Computed values

CoAlSi (Cmce) was studied in r2SCAN, where its energy of formation equals -0.3 eV per atom.
Ba10LaVO13 (P4mm) was studied in r²SCAN+U, where its net moment equals 0.0 μB per atom.